Computed values

Formula; Symmetry; Case; Functional; Remark; Result
cubic diamond (C); -; complex formed by sulfur at a substitutional site and sulfur at a substitutional site, spin-1/2 center with charge -1, near-Cs symmetry; r2SCAN on HSE06 geometries; -; "total net spin on carbon atoms 0.70 electrons; total net spin on sulfur atoms 0.30 electrons"
4H-SiC; P63mc; Cl on C's site next to Ti on Si's site, 4H polytype, charge +2, spin 1/2, on the quasi-cubic site of C and the quasi-cubic site of Si, about Cs symmetry; DD-PBE0 on HSE06 geometries; -; "total net spin on carbon atoms 0.13 electrons; total net spin on chlorine atoms 0.03 electrons; total net spin on silicon atoms 0.13 electrons; total net spin on titanium atoms 0.70 electrons"
monoclinic HfO2; P21/c; C on O's site next to Lu on Hf's site, charge 0, spin 1/2, on the O site with 3 Hf at a mean 2.08 Å, about C1 symmetry; PBEsol on HSE06 geometries; -; "total net spin on carbon atoms 0.66 electrons; total net spin on hafnium atoms 0.09 electrons; total net spin on lutetium atoms 0.00 electrons; total net spin on oxygen atoms 0.24 electrons"
beta-Ga2O3; C2/m; complex formed by silicon at the gallium position and carbon at the oxygen position, charge: 0 e, spin: 1/2, sites: Ga (CN = 4, mean d(Ga–O) = 1.84 Å) and O (CN = 3, mean d(O–Ga) = 1.87 Å), approx. symmetry: C1; r2SCAN on HSE06 geometries; -; "total net spin on carbon atoms 0.80 electrons; total net spin on gallium atoms 0.00 electrons; total net spin on oxygen atoms 0.17 electrons; total net spin on silicon atoms 0.03 electrons"
bixbyite In2O3; Ia-3; carbon at the oxygen position, defect charge +3, electron spin 1/2, point symmetry ~C1; PBEsol on HSE06 geometries; this charge is never the stable one; "total net spin on carbon atoms 0.06 electrons; total net spin on indium atoms 0.43 electrons; total net spin on oxygen atoms 0.51 electrons"